| Crystal | Case | Method | Remark | Result |
|---|---|---|---|---|
| gaseous Ru(PF3)3 | name: tris(trifluorophosphine)ruthenium | ωB97M-V//ωB97X-D3(BJ) | a ground state's spin is unsure | Ru 4d character of the vertically ionized orbital 65 %; P 3p character of the vertically ionized orbital 14 %; P 3s character of the vertically ionized orbital 9 %; F 2p character of the vertically ionized orbital 6 %; contribution from outside the free atoms' occupied shells to the orbital emptied by vertical ionisation 4 %; r.m.s. radius of the orbital that loses an electron on vertical ionisation 1.6 angstrom |
| gaseous Ru(acac)(cod) | name: (acetylacetonato)(1,5-cyclooctadiene)ruthenium | ωB97M-V//ωB97X-D3(BJ) | - | Ru 4d character of the vertically ionized orbital 88 %; O 2p character of the vertically ionized orbital 4 %; r.m.s. radius of the orbital that loses an electron on vertical ionisation 1.3 angstrom |
| gaseous Ru(acac)(CO)2 | name: (acetylacetonato)dicarbonylruthenium | ωB97M-V//ωB97X-D3(BJ) | - | Ru 4d character of the vertically ionized orbital 34 %; O 2p character of the vertically ionized orbital 32 %; C 2p character of the vertically ionized orbital 31 %; r.m.s. radius of the orbital that loses an electron on vertical ionisation 2.2 angstrom |
| gaseous RuH2 | name: ruthenium dihydride | ωB97M-V//ωB97X-D3(BJ) | - | Ru 4d character of the vertically ionized orbital 100 %; r.m.s. radius of the orbital that loses an electron on vertical ionisation 1.0 angstrom |
| gaseous RuCpH(CO) | name: carbonyl(cyclopentadienyl)hydridoruthenium | ωB97M-V//ωB97X-D3(BJ) | - | Ru 4d character of the vertically ionized orbital 68 %; C 2p character of the vertically ionized orbital 23 %; H 1s character of the vertically ionized orbital 4 %; r.m.s. radius of the orbital that loses an electron on vertical ionisation 1.6 angstrom |